{"compound": "HCOO on Rh(111)", "system": "supercell area of 1.01 nm²", "method": "RPBE//rev-vdW-DF2", "coverage-dependent average formation energy per adsorbate, θ = 1.0 nm⁻², relative to H2O, CH4 and H2 in the gas phase [eV]": 2.00, "coverage-dependent average formation energy per adsorbate, θ = 3.0 nm⁻², relative to H2O, CH4 and H2 in the gas phase [eV]": 2.06, "coverage-dependent average formation energy per adsorbate, θ = 5.0 nm⁻², relative to H2O, CH4 and H2 in the gas phase [eV]": 2.14, "coverage-dependent average formation energy per adsorbate, θ = 6.0 nm⁻², relative to H2O, CH4 and H2 in the gas phase [eV]": 2.20, "coverage-dependent average formation energy per adsorbate, θ = 7.0 nm⁻², relative to H2O, CH4 and H2 in the gas phase [eV]": 2.24, "coverage-dependent average formation energy per adsorbate, θ = 7.9 nm⁻², relative to H2O, CH4 and H2 in the gas phase [eV]": 2.37}
{"compound": "a regular Si atom (as a self-trapping site) near the interface of HfO2/SiO2 on Si(001)", "system": "0.9 Å into the amorphous SiO2 from interface 3, the second interface of SiO2 with HfO2, at a site bonded to 4 O", "method": "TASK", "remark": "one site in one model; shallow levels aren't counted", "stable charge state throughout the Si band gap [e]": 0.00}
{"compound": "HfCl4 adsorbed on Ge(111), with one H on each top Ge atom", "system": "coverage 0.80 per nm², intact", "method": "rev-vdW-DF2//r²SCAN+rVV10", "remark": "not checked against measurements", "electronic adsorption energy ΔE_ads, exothermic negative [eV]": -0.37}
{"compound": "indium gallium zinc oxide", "space_group": "P2/m, monoclinic", "system": "Ga-site Pt, ordered-cation model, N↑ − N↓ equivalent to 1 μB at q = 0 and 0 μB at q = -1", "method": "DD-r²SCAN", "remark": "from an extrapolated curve; such barriers missed their lab check, and real ones can be far lower", "classical h⁺ capture barrier (CCD curve crossing, q_initial = -1) [eV]": 0.56}
{"compound": "the reaction COOH* → CO2* + H* on Ru(10-11)", "method": "r²SCAN+rVV10//rev-vdW-DF2", "remark": "the same calculation in rev-vdW-DF2 missed its lab check", "Ea from the adsorbed reactant [eV]": 0.89}
{"compound": "amorphous InZnO_x (In/Zn = 1/3)", "system": "O atom (bonded to 2 In and 2 Zn; 3.41 Å from the defect) at interstitial H (charge -1; as H on metal; nearest metals Zn at 1.6 Å, Zn at 1.8 Å, Zn at 1.8 Å, Zn at 2.5 Å and Zn at 3.3 Å)", "method": "DFT-r2SCAN", "remark": "not checked against measurements; a learned potential made the glass; usually not the lowest form at this charge; without the cell's charged background, about 0.2 eV higher per unit of positive charge; with the core hole its sign may differ", "O 1s BE shift (initial state only) vs. mean O BE of the defect-free film [eV]": -0.16, "initial-state O 1s core-level binding energy shift relative to the same atom in the defect-free structure [eV]": -0.05}
{"compound": "non-crystalline Si3N4 with 4.3 surface NH2 and 4.3 surface NH per square nanometer", "system": "reaction OctSH → C8H17S* + H* (by S-H scission, opening one of the surface's Si-N bonds; OctSH = 1-octanethiol), A = 2.33 nm², P = 10 Pa", "method": "transition-state theory on rev-vdW-DF2//r²SCAN+rVV10", "remark": "this method missed its lab check on sticking probabilities; its edge-sharing tetrahedra may be unusually reactive; one patch of a glass that a learned potential made; the product can fall back, so it assumes a further step that takes 1 s; the slab has a lower form; with estimated vibrations", "log10 of the net turnover frequency in s⁻¹ at 150 °C, neglecting competing reactions": -10.4, "log10 of the net turnover frequency in s⁻¹ at 250 °C, neglecting competing reactions": -11.5, "log10 of the net turnover frequency in s⁻¹ at 350 °C, neglecting competing reactions": -12.3, "log10 of the net turnover frequency in s⁻¹ at 450 °C, neglecting competing reactions": -12.9}
{"compound": "third transition state in the aqueous cleavage of the Si-N bond of Si(OH)-NH at a corner of the cage Si4(NH)6, whose other corners bear H (a cluster model of silicon nitride) by F⁻", "system": "3 further explicit waters, etchant at 1 mol/L, associative path; at this point: Si-N breaks", "method": "ωB97M-V/SMD//B3LYP-D4", "Si–N(leaving group) Wiberg bond index": 0.23, "intrinsic atomic orbital partial charge on the central silicon atom [e]": 1.83, "intrinsic atomic orbital (IAO) charge of the departing nitrogen [e]": -1.00}
{"compound": "the gas-phase reaction Hf(NMe2)3(O2CH) → HfH(NMe2)3 + CO2", "method": "PBE0-D3(BJ)", "remark": "not checked against measurements", "enthalpy of activation at 298 K (one step) [kJ mol⁻¹]": 175.7, "single-step entropy of activation, ΔS‡, at 298 K and 1 bar [J/(mol K)]": -1}
{"compound": "neutral K atom interacting with a neutral Tl atom in vacuum", "system": "lowest electronic state found, classical scattering, repulsive part of the potential, vs. center-of-mass energy", "method": "scalar-relativistic ωB97M-V", "remark": "not checked against measurements", "cross section for momentum transfer at an energy of 100 eV [Å²]": 4.86, "cross section for momentum transfer at an energy of 300 eV [Å²]": 2.92, "cross section for momentum transfer at an energy of 1000 eV [Å²]": 1.57, "cross section for momentum transfer at an energy of 3000 eV [Å²]": 0.814}
{"compound": "cubic gallium monophosphide", "system": "P-site Sn, defects of charge -1, ignoring scattering from mobile carriers", "method": "PBEsol (partly with r²SCAN force constants) + T-matrix and Boltzmann transport", "remark": "the same calculation in r2SCAN missed its lab check on dopants that give free carriers; the defect's scattering is probably a little low", "defect concentration giving ΔκL/κL,0 = −10% at room temperature [cm^-3]": 1.3e+18, "defect concentration giving ΔκL/κL,0 = −50% at room temperature [cm^-3]": 3.6e+19}
{"compound": "Ga–N bond cleavage in Ga(OH)2(H2O)-NHGa(OH)2(H2O) (GaN cluster model) by two HF molecules in aqueous solution", "system": "route starting with metal binding of the new group, in 1 M pre-associated etchant with 3 extra explicit solvent waters", "method": "PBE0-D3(BJ)/SMD//B3LYP-D4", "remark": "this method missed its lab check; no saddle was found, so a constrained structure stands in for it; includes the metal's uptake of water; the metal may hold too few waters; forms with a further bridge, which can be much lower, were left out", "Gibbs free energy change from the isolated reactants to the third transition state (coupled Ga-N cleavage and H transfer) at 25 °C [kJ mol⁻¹]": 14.2}
{"compound": "Ge6Lu4Ru7", "space_group": "Im-3m, cubic", "system": "relaxed using the r2SCAN functional", "method": "LAK + Boltzmann transport with a constant relaxation time", "remark": "the same calculation in r2SCAN missed its lab check on Hall coefficients for a constant mean free path; the mean Hall coefficient's sign depends on the scattering that is assumed", "ordinary low-field Hall coefficient RH at 295 K (negative for electrons) [×10⁻¹⁰ m³/C]": -6.76}
{"compound": "adsorbed SiH2Cl on Co/Si-terminated CoSi(100)", "method": "RPBE//rev-vdW-DF2", "remark": "the same calculation in rev-vdW-DF2 missed its lab check", "E_form (ref. SiH4(g), HCl(g), H2(g)) [eV]": -1.39}
{"compound": "1/2[1 -1 1] APB on the (3 1 0) plane of CsCl-type RuAl", "method": "LAK + Landauer transport", "remark": "the same calculation in r2SCAN missed its lab check on pure metals' clean boundaries", "areal resistance [fΩ m²]": 2.37, "R̄ [%]": 75.4, "area-normalised Landauer conductance, G/A [×10¹⁵ S/m²]": 0.3183}
{"compound": "MgO", "space_group": "Fm-3m", "system": "P on O's site, charge +2, spin 1/2, about C2 symmetry, nucleus: Mg with 5 O at 1.93 to 2.18 Å and 1 P at 2.41 Å, 2.41 Å from the atom with the most spin, mean of 2 alike", "method": "DFT-HSE06", "remark": "this charge is never the stable one; the isotropic part lacks core polarization", "isotropic hyperfine constant a(²⁵Mg) [MHz]": -9.11, "dipolar hyperfine constant b(²⁵Mg) with A∥ = a + 2b [MHz]": -2.03}
{"compound": "ZrO2", "space_group": "Pca21", "system": "interstitial Cl", "method": "DFT-HSE06", "remark": "a lower state may be missing; the guest may have taken a host atom's site; a further charge may be stable; this method missed its lab check", "highest stable charge q [e]": 1, "lowest stable charge state [e]": -2}
{"compound": "indium monophosphide", "space_group": "F-43m, cubic", "system": "Al_In at the (111) CTB, rotation twin, charge state 0, relative to the same site in the bulk", "method": "r²SCAN (VASP)", "remark": "not checked against measurements", "site energy at 1.3 Å from the fault center toward the anion face (hexagonal stacking) [eV]": 0.016, "site energy ΔE in a cubic stacking environment, 2.1 Å from the centre of the planar defect towards the cation-terminated face [eV]": -0.003, "relative defect energy ΔE at a cubic (k) site 4.7 Å from the fault mid-plane towards the anion-polar face [eV]": 0.000, "site energy ΔE in a cubic stacking environment, 5.6 Å from the centre of the planar defect towards the cation-terminated face [eV]": 0.000}
{"compound": "fcc Ir(001)/Ir(001) interface with 6.8 × 10¹⁴ N atoms/cm² between the two sides", "system": "stack given from the bottom upwards, close-packed rows aligned", "method": "RPBE", "remark": "the same calculation in r2SCAN missed its lab check; an idealized interface", "lowest work of separation over all cuts [J m⁻²]": 2.72}
{"compound": "amorphous phase of GeO2", "system": "reaction Ge-O + H2O → Ge-OH + H-O of one molecule with one Ge-O bond, at a typical Ge–O–Ge linkage of 132°, breaking bond 1.75 Å, target Ge bonded to 4 O, leaving O to 2 Ge", "method": "PBE0-D3(BJ) on r²SCAN+rVV10 geometries", "remark": "not checked against measurements; a learned potential made the glass; other bonds change too", "relative energy ΔE of the reactant complex (free gas + empty glass = 0) [eV]": -0.54}
{"compound": "H2O adsorbed on Al/Co-terminated CoAl(110)", "method": "rev-vdW-DF2", "remark": "this method missed its lab check", "adsorbate binding energy (negative = attractive) [eV]": -0.45}
{"compound": "α-beryllium monoxide", "system": "Be-site Co", "method": "DD-RSH-CAM", "remark": "less sure for a partly filled d or f shell; the host's gap may be too wide; this method missed its lab check", "(+1/0) level relative to the valence band maximum [eV]": 3.25, "(+1/0) level's depth below the conduction band minimum [eV]": 8.42, "(0/-1) level relative to the valence band maximum [eV]": 9.04, "(0/-1) level's depth below the conduction band minimum [eV]": 2.64, "(-1/-2) level relative to the valence band maximum [eV]": 10.76, "(-1/-2) level's depth below the conduction band minimum [eV]": 0.91}
{"compound": "nickel monoaluminide", "space_group": "Pm-3m, cubic", "system": "Zr substituting for Al at the (110) antiphase boundary, displacement vector 1/2[1-11], after lateral displacement from the ideal structure", "method": "DFT-r2SCAN", "zirconium Bader net charge at the nearest site to the fault plane [e]": 1.39, "dNN(Zr), site closest to fault plane [Å]": 2.516, "Q_Bader(Zr), far from the fault [e]": 1.47, "dNN(Zr) far from the fault [Å]": 2.556, "V_rel (far from the fault) [Å³]": 10.6}
{"compound": "3 atomic layers of Ta-terminated rocksalt TaN(111) between CsCl-type RuAl(110) leads", "system": "bottom/middle/top, surface cell ratio 8:12:8, ε_max = 3%, in-plane rotation of close-packed rows between adjacent crystals 7° (lower interface), 7° (upper interface)", "method": "DFT-r2SCAN", "remark": "this method missed its lab check; an idealized interface; it has moments that may be an artifact", "Wad between TaN and the overlying RuAl [J m⁻²]": 5.31}
{"compound": "SiH(NMe2)3 adsorbed on Si(110), with one H on each top Si atom", "system": "adsorbed as the whole molecule, 0.80 per square nanometre", "method": "r²SCAN+rVV10", "Q_Bader(adsorbate), net [e]": 0.00, "vacuum level shift ΔE_vac due to adsorption [eV]": -0.31}
{"compound": "free-standing (101) slab of tetragonal (P42/nmc) HfO2 with 5 cation layers", "system": "indexed with a = 3.6 Å, b = 3.6 Å, c = 5.2 Å, O adatoms in a peroxo configuration, 1 per 45 Å² cell on each face", "method": "r²SCAN+rVV10", "remark": "not checked against measurements; rough", "triplet energy relative to the singlet [eV]": 3.4}
{"compound": "reaction Al(C2H5)3* → Al(C2H5)2* + C2H5* on Al-terminated θ-CuAl2(001) precovered with 15.7 Al per nm²", "system": "supercell area of 1.46 nm²", "method": "harmonic transition-state theory on RPBE//rev-vdW-DF2", "remark": "the surface itself rearranges; no saddle, as the path falls straight to the products; may be too fast, as any rise to the separated fragments isn't counted", "log10 kf(200 °C) in s⁻¹": 13.0, "log10 kf(300 °C) in s⁻¹": 13.1, "log10 kf(400 °C) in s⁻¹": 13.1, "log10 of the reactive sticking coefficient at 300 °C": -6.3}
{"compound": "non-crystalline In–Ga–Zn oxide with [In]:[Ga]:[Zn] = 2:1:1", "system": "O atom (of a hydroxyl; neighbours Zn at 1.97 Å (which has 4 O), In at 2.23 Å (6 O), In at 2.30 Å (5 O); H at 0.987 Å; 0.99 Å from the defect) at interstitial H (charge -1; as a hydroxyl; nearest metals Zn at 2.5 Å, Ga at 2.8 Å, In at 2.8 Å, In at 3.0 Å and In at 3.0 Å)", "method": "HSE06 ΔSCF on r²SCAN geometries", "remark": "a learned potential made the glass; it may ionize in a larger cell; metals trap two of the electrons, and in HSE06 such forms are almost never as stable as charge +1; without the cell's charged background, about 0.2 eV higher per unit of positive charge", "O 1s core-level binding energy shift relative to the O average in the defect-free film [eV]": 0.58}
{"compound": "non-crystalline In–Ga–Zn oxide with [In]:[Ga]:[Zn] = 3:1:2", "system": "O atom (bonded to 2 In and 1 Ga; 2.89 Å from the defect) at interstitial H (charge +1; as a hydroxyl; nearest metals Zn at 2.4 Å, In at 2.5 Å, In at 2.7 Å, Ga at 3.0 Å and In at 3.0 Å)", "method": "LAK on r²SCAN geometries", "remark": "such values missed their lab check; a learned potential made the glass; the sign means little, as η is near 1", "¹⁷O C_Q [MHz]": 4.89}
{"compound": "the gas-phase dissociative electron attachment e⁻ + PbF3 → PbF2 + F⁻", "method": "CCSD(T)//ωB97X-D3(BJ)", "remark": "not checked against measurements", "thermochemical threshold at 0 K [eV]": -2.03}
{"compound": "elementary step CH2* → CH* + H* on β-Mo2N(001) (Mo/N termination)", "method": "harmonic transition-state theory on r²SCAN+rVV10//rev-vdW-DF2", "remark": "the same calculation in rev-vdW-DF2 missed its lab check on barriers", "log10 kf(200 °C) in s⁻¹": 12.5, "log10 kf(300 °C) in s⁻¹": 12.6, "log10 kf(400 °C) in s⁻¹": 12.6, "300 °C reverse rate constant per site at unit coverages, log10(k/s⁻¹)": 6.9}
{"compound": "gaseous Ti(iPr)(OMe)3", "system": "name: isopropyltrimethoxotitanium", "method": "ωB97X-D3(BJ)", "centre-to-ligand Ti–C distance [Å]": 2.072, "centre-to-ligand Ti–O distance [Å]": 1.790, "C-Ti-O bond angle (min.) [deg]": 104, "∠(C–Ti–O)_max [deg]": 105, "O-Ti-O bond angle [deg]": 114}